Calculated properties

formula	symmetry	system	functional	surface energy γ [J/m2]
barium chromate(112) surface	No. 88	spin-unpolarized	DFT-r2SCAN	0.42
Al1 Li1 Mg1 S4 Zn1(010) surface	No. 7	-	DFT-r2SCAN	0.55
intermetallic WCrSn(001) surface	No. 129	-	DFT-r2SCAN	0.18
rhodium platinum phosphide (RhPtP)	No. 216	(100) surface plane	DFT-r2SCAN	1.15
lanthanum stannate pyrochlore(110) surface	-	-	DFT-r2SCAN	1.24
Zr3O2	R-3c	(10-10) surface	DFT-r2SCAN	1.87
Ge1 In2 Se1 Te1(0001) surface	No. 156	-	r²SCAN+rVV10	0.13
Ca1 F1 Na1 O4 Si1 Sr1(111) surface	No. 69	-	DFT-r2SCAN	0.86
intermetallic ThNi5(21-31) surface	No. 191	-	DFT-r2SCAN	2.16
intermetallic Ba2Pt(102) surface	No. 62	-	DFT-r2SCAN	0.36
V7Ir	I4/mmm	(105) surface	DFT-r2SCAN	3.21
intermetallic Sc2Co3Ga(01-12) surface	No. 164	-	DFT-r2SCAN	1.71